Simulation summary

Calculations on the Cr4V3(11-20) surface in R3m (t_film = 10.1 Å) with r2SCAN yield an E_surf of 3.2 J m-2.
Calculations on the PtPu2(001) surface in Pnma (t_film = 9.2 Å) with LDA yield an E_surf of 1.4 J m-2.
With MS0, we obtain for the (110) surface of BaCu4P2 in C2/m (7.6 Å film) (remark: doubtful: it includes the strain energy of another functional's geometry) an E_surf of 0.8 J m-2.
With HSE12s, we obtain for the (110) surface of Ta3NbC in C2/m (9.4 Å film) (remark: doubtful: it includes the strain energy of another functional's geometry) an E_surf of 3.4 J m-2.
With r2SCAN, we obtain for the Ga2TaTi3C2(11-20) surface in P3m1 (t_film = 4.6 Å) an E_surf of 2.6 J m-2.
With r2SCAN, we obtain for the (001) surface of NiCu3 in Pmmn (17.2 Å film) an E_surf of 1.7 J m-2.
With r2SCAN, we obtain for the Mo5Ta2(0001) surface in R-3m (t_film = 6.4 Å) an E_surf of 3.2 J m-2.
Calculations on the TaKO3(11-20) surface in R-3 (t_film = 10.9 Å) with MS0 (remark: doubtful: it includes the strain energy of another functional's geometry) yield an E_surf of 0.5 J m-2.
With PBEsol, we obtain for the Cd2PbSTe2(11-20) surface in P3m1 (t_film = 9.3 Å) an E_surf of 0.2 J m-2.
With ADP (force field), we obtain for the δ-Cr(001) surface (t_film = 6.2 Å) an E_surf of 2.1 J m-2. As measured, Cr (bcc, Im-3m) has a mean surface energy of 2.32 J/m² (best value, extrapolated to 0 K).
Calculations on the (100) surface of LaCoIrGe2 in I-4m2 (4.1 Å film) with PET-OMat-S (machine-learned potential) yield an E_surf of 1.2 J m-2.
With SevenNet-l3i5+D3(BJ) (machine-learned potential), we obtain for the (100) surface of PbO2 in I4/m (11.2 Å film) an E_surf of 0.6 J m-2.
Calculations on the (100) surface of Zr2MoGe2 in P4/mbm (13.6 Å film) with r2SCAN yield an E_surf of 2.4 J m-2.
Calculations on the Y4SeS2(11-20) surface in R-3m (t_film = 7.7 Å) with PBEsol yield an E_surf of 1.1 J m-2.
With r2SCAN+rVV10, we obtain for the (100) surface of Yb3Co in Pnma (14.3 Å film) (remark: doubtful: it includes the strain energy of another functional's geometry) an E_surf of 1.2 J m-2.
With HSEsol, we obtain for the ordered Cd0.6Zn0.4S0.4Se0.6(11-20) surface in R3m (t_film = 8.2 Å) (remark: doubtful: it includes the strain energy of another functional's geometry) an E_surf of 0.3 J m-2.
With r2SCAN, we obtain for the ordered Mg0.2Cd0.8S(100) surface in I-4m2 (t_film = 6.2 Å) an E_surf of 0.5 J m-2.
Calculations on the (11-20) surface of InGa3N2As2 in R3m (9.1 Å film) with PET-MAD-S 1.6 (machine-learned potential) yield an E_surf of -0.1 J m-2.
Calculations on the Cu2RhMg3(10-10) surface in P-3m1 (t_film = 11.4 Å) with PET-OMAD-S (machine-learned potential) yield an E_surf of 1.3 J m-2.
Calculations on the Zn2Sr(10-11) surface in P6/mmm (t_film = 14.2 Å) with HSE06 (remark: doubtful: it includes the strain energy of another functional's geometry) yield an E_surf of 0.6 J m-2.
With r2SCAN+D3(BJ)-ATM, we obtain for the (11-20) surface of Li2BaSrSb2 in P-3m1 (4.8 Å film) an E_surf of 0.7 J m-2.
With LDA, we obtain for the Al2YLa(110) surface in P4/mmm (t_film = 10.3 Å) (remark: doubtful: it includes the strain energy of another functional's geometry) an E_surf of 1.2 J m-2.
With PET-MAD-S 1.6 (machine-learned potential), we obtain for the (11-20) surface of Mg2Ti4CN in P-3m1 (7.6 Å film) an E_surf of 2.2 J m-2.
With HSEsol, we obtain for the (110) surface of MgAgBi in F-43m (7.0 Å film) (remark: doubtful: it includes the strain energy of another functional's geometry) an E_surf of 0.6 J m-2.
With PET-OMat-S (machine-learned potential), we obtain for the (100) surface of LaPtPdGa2 in P4/nmm (8.6 Å film) an E_surf of 1.0 J m-2.
With mBEEF, we obtain for the 3C-Ag(311) surface (t_film = 4.9 Å) (remark: doubtful: it includes the strain energy of another functional's geometry) an E_surf of 0.8 J m-2. In experiments on Ag (Fm-3m), the mean surface energy is 1.13 J/m² (solid-vapor interface).
Calculations on the Ga2Co2Sr(100) surface in P4/nmm (t_film = 4.2 Å) with optB88-vdW (remark: doubtful: it includes the strain energy of another functional's geometry) yield an E_surf of 1.1 J m-2.
Calculations on the CdCu2SiS2Te2(110) surface in Fmm2 (t_film = 14.4 Å) with LDA (remark: doubtful: it includes the strain energy of another functional's geometry) yield an E_surf of 0.6 J m-2.
Calculations on the Pb3S2Se(010) surface in C2/c (t_film = 6.3 Å) with PET-MAD-S 1.6 (machine-learned potential) yield an E_surf of 0.6 J m-2.
Calculations on the Fe2ScYCGe2(010) surface in Cm (t_film = 7.7 Å) with HSE03 (remark: doubtful: it includes the strain energy of another functional's geometry) yield an E_surf of 1.4 J m-2.
With MACE-MPA-0 (machine-learned potential), we obtain for the Al3CoSc2(10-10) surface in P63/mmc (t_film = 13.6 Å) an E_surf of 1.5 J m-2.
Calculations on the ZnCu2SiS3Te(010) surface in Cm (t_film = 3.8 Å) with HSE06 yield an E_surf of 0.4 J m-2.